formula & space group & system & theory & remark & result \\
\hline
MnIn$_2$ intermetallic & No. 123 & - & DFT (PBEsol) & - & electronic DOS in a window of about ±0.2 eV centered on the Fermi energy 0.599 states/eV per atom; mean magnitude of the group velocity on the Fermi surface 4.659 10⁵ m/s; spin polarisation of the electronic states near the Fermi level -21.50 %; Hill shear modulus 47.55 GPa; E$_{VRH}$ 118.7 GPa; elastic constant C$_{11}$ 156.3 GPa \\
NaSbS$_3$ & No. 36 & - & r2SCAN+D3(BJ) & doubtful: it relaxed to a cell whose proportions differ from the given one's by over 8% & electronic DOS in a window of about ±0.2 eV centered on the Fermi energy 0.258 states/eV per atom \\
hafnium tantalum nitride (Hf$_2$TaN$_2$) & No. 160 & - & TPSS & - & electronic DOS in a window of about ±0.2 eV centered on the Fermi energy 0.430 states/eV per atom \\
Ti$_2$Pd$_3$Ag intermetallic & No. 99 & - & DFT (r2SCAN) & - & electronic DOS in a window of about ±0.2 eV centered on the Fermi energy 0.396 states/eV per atom; ħω_p (directional average) 3.885 eV; free-carrier plasma energy in the ab plane 4.261 eV; ω$_p$ ∥ c 2.998 eV; orientation-averaged ρλ product 17.21 10⁻¹⁶ Ω m²; in-plane ρλ product 14.17 10⁻¹⁶ Ω m² \\
HfTiCN & R3m & on the lattice of VTiCN & DFT-LDA & - & electronic DOS in a window of about ±0.2 eV centered on the Fermi energy 0.255 states/eV per atom; mean magnitude of the group velocity on the Fermi surface 7.569 10⁵ m/s \\
HfAuCuIn intermetallic & No. 216 & on the lattice of HfPdCuIn & DFT-LDA & - & electronic DOS in a window of about ±0.2 eV centered on the Fermi energy 0.310 states/eV per atom; mean magnitude of the group velocity on the Fermi surface 7.378 10⁵ m/s \\
FeSi-type rhodium germanide & - & - & LDA (VWN) & doubtful: the average over energy may be far from the value at the Fermi level itself, and can even change the other way & electronic DOS in a window of about ±0.2 eV centered on the Fermi energy 0.265 states/eV per atom \\
tin scandium telluride (Sn$_2$Sc$_2$Te$_5$) & No. 164 & - & DFT-LDA & - & electronic DOS in a window of about ±0.2 eV centered on the Fermi energy 0.105 states/eV per atom \\
yttrium copper telluride (YCu$_5$Te) & No. 123 & on the lattice of YPd5Te & DFT (r2SCAN) & - & electronic DOS in a window of about ±0.2 eV centered on the Fermi energy 0.441 states/eV per atom \\
W3VCN & Imm2 & - & DFT-LDA & - & electronic DOS in a window of about ±0.2 eV centered on the Fermi energy 0.412 states/eV per atom \\
Ag$_2$HgPbSTe$_3$ & No. 8 & - & DFT (r2SCAN) & - & electronic DOS in a window of about ±0.2 eV centered on the Fermi energy 0.221 states/eV per atom \\
In$_3$Al$_2$P$_4$Sb & No. 160 & - & DFT (PBEsol) & - & electronic DOS in a window of about ±0.2 eV centered on the Fermi energy 0.081 states/eV per atom \\
Nb$_2$Co intermetallic & No. 139 & - & r2SCAN+SOC & - & electronic DOS in a window of about ±0.2 eV centered on the Fermi energy 0.834 states/eV per atom; largest atomic spin magnetic moment 1.365 Bohr magnetons; largest absolute orbital contribution to an atom's magnetic moment 0.057 Bohr magnetons \\
NbAuLi intermetallic & No. 67 & at 3 GPa & SG4 & - & electronic DOS in a window of about ±0.2 eV centered on the Fermi energy 0.477 states/eV per atom \\
Sr$_2$YLaIr intermetallic & No. 123 & - & r2SCAN-L & - & electronic DOS in a window of about ±0.2 eV centered on the Fermi energy 1.053 states/eV per atom \\
TaNbSi$_3$C$_5$ & No. 156 & at 6 GPa & DFT (r2SCAN) & doubtful: the average over energy may be far from the value at the Fermi level itself, and can even change the other way & electronic DOS in a window of about ±0.2 eV centered on the Fermi energy 0.315 states/eV per atom \\